r2SCAN gives ZnCu2SiS4 [Pmn21] a static εr of 9.
r2SCAN gives rhombohedral K2SnTeO6 [R3, no. 146] a static εr of 7.